Simulation summary

## Ti2VSe6 (C2/m), lattice fixed to that of Mo2VSe6
rev-vdW-DF2 results
average nearest-neighbor distance: 2.501 angstrom
mean bond length between the Ti site and its 8 nearest neighbours: 2.719 angstrom

## Hg2Mg2SSe3 (P3m1)
GLLB-SC results
conduction-band effective mass: 0.10 m_e

## Sc6Ru4FeCo (P4/mmm), +3% uniaxial strain along [100]
PBEsol results
magnetic moment: 0.12 μB per atom

## KHg4Bi3 (P4/mmm), -1.5% biaxial strain parallel to (001)
PBEsol results
atomic volume: 31.3 Å^3/atom

## HfSnVS6 (P312)
r2SCAN+D3(BJ) results
magnetic moment: 0.11 μB per atom

## Ga7As5Sb2 (R3m)
PET-OMAD-S+D3(BJ) (machine-learned potential) results
stiffness matrix element C44: 29.87 GPa
Poisson's ratio ν_H in the Hill approximation: 0.274
empirically predicted hardness H_V: 5.125 GPa
longitudinal sound velocity v_l (polycrystalline): 4.417 km/s
aggregate shear-wave velocity V_S: 2.466 km/s
Debye temperature Θ_D from the average sound velocity: 285.3 K

## Hf3SiO (Cmcm), at 3 GPa
PBEsol results
calculated energy gap: 0.00 eV

## TiMo4Al (C2/m)
EAM (force field) results
Hill-averaged shear modulus G_H: 81.96 GPa
polycrystalline Young's modulus (Hill): 212.2 GPa
Poisson's ratio ν_H in the Hill approximation: 0.294
longitudinal sound velocity v_l (polycrystalline): 5.978 km/s
aggregate shear-wave velocity V_S: 3.227 km/s
Debye temperature Θ_D from the average sound velocity: 424.4 K

## MgNi2 (Pnma), lattice fixed to that of MgPd2
r2SCAN results
average nearest-neighbor distance: 2.508 angstrom
mean bond length between the Ni site and its 12 nearest neighbours: 2.780 angstrom

## TaZnIn2 (P4/mmm)
MACE-MPA-0 (machine-learned potential) results
Hill-averaged shear modulus G_H: 41.63 GPa
polycrystalline Young's modulus (Hill): 111.3 GPa
stiffness matrix element C11: 147.5 GPa
stiffness matrix element C12: 83.29 GPa
stiffness matrix element C13: 101.5 GPa
stiffness matrix element C33: 163.9 GPa

## Mg2BeCd2HgSe6 (Pm)
PET-OMat-S (machine-learned potential) results
ΔE_f: -0.75 eV/atom

## La3YIn4 (P4/mmm), +4.5% uniaxial strain along [100]
MACE-MPA-0 (machine-learned potential) results
atomic volume: 30.0 Å^3/atom

## C18H12N6NiS4 (P-1), at p = 1 GPa
HSE06+D3(BJ) results
calculated lowest direct bandgap: 2.138 eV

## LiAsO2 (P21/m)
rev-vdW-DF2 results
atomic volume: 13.1 Å^3/atom

## Mo4ReS6Te4 (R3m)
r2SCAN+D3(BJ) results
atomic volume: 20.5 Å^3/atom

## Cd2PtSn (Cmc21)
PBEsol results
atomic volume: 20.4 Å^3/atom

## LaHgGa2Al4 (P4/mmm)
r2SCAN results
ΔE_f: -0.26 eV/atom

## Nb10Mo (C2/m), at p = 4 GPa
HSE06 results
D(E) averaged from about 0.4 eV below to about 0.4 eV above E_F: 0.995 states/eV per atom

## UCu2Ge2 (P4/nmm)
PBEsol results
D(E) averaged from about 0.2 eV below to about 0.2 eV above E_F: 1.589 states/eV per atom
spin polarization near the Fermi level: 80.55 %
highest spin magnetic moment among all atomic sites: 2.035 Bohr magnetons
expt.: UCu2Ge2 (ThCr2Si2 type, I4/mmm): ordered moment = 1.6 μB (for U)

## Mo3AlC2 (P63/mmc), on the lattice of Mo3GaC2
PBEsol results
D(E) averaged from about 0.4 eV below to about 0.4 eV above E_F: 0.694 states/eV per atom
Hill-averaged shear modulus G_H: 117.0 GPa
polycrystalline Young's modulus (Hill): 301.9 GPa
stiffness matrix element C11: 380.5 GPa
stiffness matrix element C12: 165.9 GPa
stiffness matrix element C13: 170.1 GPa

## RbTlZn2P2 (P-3m1)
r2SCAN results
atomic volume: 24.8 Å^3/atom

## Sc2FeC2 (C2/m)
AM05 results
D(E) averaged from about 0.2 eV below to about 0.2 eV above E_F: 0.608 states/eV per atom
spin polarization near the Fermi level: 17.42 %
highest spin magnetic moment among all atomic sites: 0.597 Bohr magnetons

## FeZnSn2O6 (R3)
PET-OMat-S (machine-learned potential) results
lowest zone-center optical phonon frequency (negative if imaginary): 107.0 cm-1

## MgPtGa (P-6m2)
HSE06 results
remark: doubtful: it includes the strain energy of another functional's geometry
ΔE_f: -0.75 eV/atom

## TaVNi8 (Pmmm)
r2SCAN results
ΔE_f: -0.07 eV/atom

## C8H6O4 (P-1), at p = 1 GPa
PBEsol0 results
calculated energy gap: 4.25 eV

## Na2MnS2 (Ibam)
HSE06 results
remark: not the ground state
calculated energy gap: 2.56 eV

## In3GaAl2Sb6 (Pmm2)
HSE06 results
calculated lowest direct bandgap: 0.851 eV

## CsRb2CdF5 (Immm), -2.25% biaxial strain parallel to (100)
GLLB-SC results
remark: doubtful
direction-averaged hole mass m_h (harmonic mean): 2.164 m_e

## CsVCl6 (C2/m)
LDA+SOC results
remark: doubtful: it relaxed to a cell whose proportions differ from the given one's by over 8%
direction-averaged hole mass m_h (harmonic mean): 1.253 m_e
ΔE relative to R-3m: -1.98 meV per atom

## Sc4TeSe5 (C2)
GAM results
median of the optical transition energies: 2.994 eV

## Si5C (P2/m)
GFN1-xTB (tight binding) results
D(E) averaged from about 0.4 eV below to about 0.4 eV above E_F: 0.177 states/eV per atom